{"compound": "Tc3Al5B", "space_group": "Cmcm, #63", "method": "r2SCAN meta-GGA", "remark": "the magnetic order is undecided", "largest atomic moment [μB]": 0.45, "magnetisation [T]": 0.00, "size of the spin polarisation at Fermi level [%]": 0.00, "lead of parallel spins over the best other order [meV per magnetic atom]": -2}